Computed values

Crystal & Symmetry & Functional & Remark & Energy of mixing from GeSi2N4 and HfSi2N4 in the Cc structure [meV/atom] \\
\hline
HfGeSi4N8 & P1 & AM05 & doubtful: it includes the strain energy of another functional's geometry & 70.04 \\